InGaSSe (space group #187), germanium on the gallium site, 1/8 substitution by DFT-LDA (remark: doubtful: the moment doesn't fit the electron count, so bands are partly filled on this k-mesh) → net spin moment of the cell 0.553 μB, largest spin moment on one atom 0.110 μB
SnGeSSe3 (space group P3m1), P substituting for Se (site 3 of 3), 1 in 12 by PBE+D3 (remark: doubtful: it relaxed to a cell whose proportions differ from the given one's by over 8%) → net spin moment of the cell 0.000 μB, largest spin moment on one atom 0.000 μB
Cs₂HgF₄ (space group #139), sulfur on the fluorine site (next to 1 Hg), (001) biaxial strain ε∥ = -1.5% (ordered-cell indexing), 1 of 20 sublattice sites by DFT-LDA → net spin moment of the cell 1 μB, largest spin moment on one atom 0.324 μB
InAs (space group #156), oxygen on the arsenic site, 1/18 substitution by PBE+D3(BJ) (remark: doubtful) → net spin moment of the cell 0.420 μB, largest spin moment on one atom 0.048 μB
21R-SiC (space group R3m), N substituting for C (site 4 of 7), 14.3% N by DFT (PBEsol) (remark: doubtful) → net spin moment of the cell 0.195 μB, largest spin moment on one atom 0.021 μB
InGa₂Al₃N₆ (space group #156), sulfur on the nitrogen site (site 6 of 6), 1/18 substitution by DFT (PBE) (remark: doubtful) → net spin moment of the cell 0.125 μB, largest spin moment on one atom 0.007 μB
Ga3Al2As4Sb (space group Cm), neutral Al vacancy (next to 4 As), 30-atom cell by DFT (PBEsol) (remark: doubtful: the moment doesn't fit the electron count, so bands are partly filled on this k-mesh) → net spin moment of the cell 0.554 μB, largest spin moment on one atom 0.076 μB
In4SbAs3 (space group P-43m), neutral Sb vacancy, 32-atom cell by DFT (PBE) (remark: doubtful: the moment doesn't fit the electron count, so bands are partly filled on this k-mesh) → net spin moment of the cell 0.502 μB, largest spin moment on one atom 0.057 μB